Task: estimate the HSE06 on r2SCAN geometries result for an O atom (neighbours Ga at 1.86 Å (which has 4 O), In at 2.03 Å (4 O), Zn at 2.14 Å (4 O); 2.02 Å from the defect) at an O vacancy holding one H (charge +1; as H on metal; the missing O was bonded to 1 In, 2 Ga and 1 Zn; nearest metals Ga at 2.0 Å, Ga at 2.0 Å, Zn at 2.1 Å, In at 2.4 Å and Zn at 3.7 Å) in a-InGaZnO4 at a low density of 5.24 g/cm³ (remark: such values missed their lab check; a learned potential made the glass; the structure isn't a minimum in HSE06; the sign means little, as η is near 1).
Answer: oxygen-17 quadrupolar coupling C_Q -5.40 MHz and EFG asymmetry parameter η 0.99